[GGA-PBEsol] BaPd2P4 (space group #139), (100) slab, d_slab = 10.2 Å: density of states N(E) averaged over approximately EF ± 0.2 eV = 0.217 states/eV per atom
[mBEEF] Ni2CuAl (space group #139), (100) slab, d_slab = 7.4 Å: electron work function = 4.74 eV
[optB88-vdW] ScPd5As (space group #123), Al-on-As substitution (AlAs), 1 of 4 replaced (remark: doubtful: it includes the strain energy of another functional's geometry): substitutional energy = -1.23 eV
[r2SCAN+D3(BJ)] CuAgBrCl3 (space group #1): density ρ = 4.238 g/cc, a-axis length = 7.044 Å, lattice parameter b = 7.059 Å, c-axis lattice parameter = 7.430 Å
[r²SCAN] TaZn3 (space group #194), (0001) slab, d_slab = 6.7 Å: density of states N(E) averaged over approximately EF ± 0.2 eV = 0.879 states/eV per atom
[r2SCAN+rVV10] LaPd6Si4 (space group #187), Ge-on-Si substitution (GeSi) (9-fold site), 1 of 12 replaced: density of states N(E) averaged over approximately EF ± 0.4 eV = 0.418 states/eV per atom
[r²SCAN] ScHfCoZn (space group #99), (110) slab, d_slab = 4.5 Å: density of states N(E) averaged over approximately EF ± 0.2 eV = 0.606 states/eV per atom, maximum spin magnetic moment on a single atom = 1.158 μ_B
[HISS+SOC] Sr2SbBr (space group #141), (100) slab, d_slab = 9.7 Å: calculated bandgap energy = 1.80 eV